Calculated properties

non-crystalline Ti48C12N40 (amorphized by a melt-quench cycle) was studied in LDA on PBEsol geometries (remark: some light atoms bonded to each other; a learned potential made the glass), where its density of states at the Fermi level equals 0.40 states/(eV atom).

Within r2SCAN, a suspended 0.8 nm diameter [110]-oriented nanowire of Pt2Si (#139) (18 atoms per unit cell, composition Pt12Si6) is found to have a density of states at the Fermi level (broadened, with the Fermi level inside its gap) of 0.299 states/(eV atom).